Calculated properties

LuSc3O6 [R3] | r2SCAN | volume per atom 12.1 Å^3/atom
Ba2SbAsO7 [Imma] | PBEsol | transverse acoustic velocity vT in polycrystalline form 3.484 km/s | Debye temperature (elastic) 480.6 K
MoAl [Pmma], on the lattice of MoPt | HSE06 | calculated electronic band gap 0.00 eV
In3AlSb2As2 [C2], at p = 2 GPa | PBEsol | wavenumber of the lowest-lying optical phonon at the Brillouin zone centre (negative if imaginary) 40.89 cm^-1
TiZrMo2Si2 [I4mm], cell parameters taken from TiZrTa2Si2 | r2SCAN | wavenumber of the lowest-lying optical phonon at the Brillouin zone centre (negative if imaginary) 133.1 cm^-1
PbMgZn2Se2Te2 [Cm] | PBEsol | volume per atom 26.5 Å^3/atom
OsPt4 [I4/m] | mBEEF | ΔEf 0.06 eV per atom
Rh2PdAuNi4Ge4 [I4mm], +1.6% isotropic strain within the (001) plane | PBEsol | density of states within about 0.4 eV of the Fermi energy 0.341 states/eV per atom | energy relative to the unstrained structure 5.592 meV per atom | mean in-plane normal stress in the tension-positive convention 4.042 GPa
Cu3Ni [Fm-3m] | LDA | volume per atom 10.7 Å^3/atom
beta-NiMn, uniaxially strained by +0.8% along [110] | PBEsol | wavenumber of the lowest-lying optical phonon at the Brillouin zone centre (negative if imaginary) 254.9 cm^-1
TaNi6In [P4/mmm] | MACE-MPA-0 (machine-learned potential) | wavenumber of the lowest-lying optical phonon at the Brillouin zone centre (negative if imaginary) 103.8 cm^-1
ZrCrN [P4/nmm] | r2SCAN | volume per atom 12.1 Å^3/atom
Na3MoO3F3 [R3] | r2SCAN | ΔEf -2.64 eV per atom
Ni2SnO4 [Fd-3m], on the lattice of Ni2GeO4 | HSE06 | maximum spin magnetic moment on a single atom 1.712 μB
Fe2Co [P-3m1] | PBEsol (remark: without LO-TO splitting) | highest Γ-point phonon frequency 293 cm^-1
Ag2HgGeS3Te [Cm] | optPBE-vdW | shear modulus (VRH average) 12.75 GPa | Young's modulus E in the Hill approximation 34.35 GPa | Hill-averaged Poisson ratio 0.347 | speed of sound (longitudinal, polycrystalline) 3.096 km/s | transverse acoustic velocity vT in polycrystalline form 1.500 km/s | Debye temperature (elastic) 169.2 K